When thermal ALD of RuAl on Al-terminated RuAl(100) from RuCp2, then Al(CH3)2Cl, then H2 (doses: 10 Pa for 2 s then 100 Pa for 10 s then 100 Pa for 10 s, with 5 s purges) is calculated with a mean-field microkinetic model on rev-vdW-DF2 (worse than guessing on published processes) (remark: this model missed its lab check; the model has no sink for the precursor's carbon, so any that stays limits growth; no growth of RuAl, with solid C favoured; that may be false, as this functional puts deposition too far uphill; not yet steady), the net Al growth per cycle (200 °C) is 0.018 atoms/nm², the net Ru growth per cycle (200 °C) is 0.00 atoms/nm², the net Al growth per cycle (300 °C) is 0.051 atoms/nm² and the net Ru growth per cycle (300 °C) is 0.017 atoms/nm².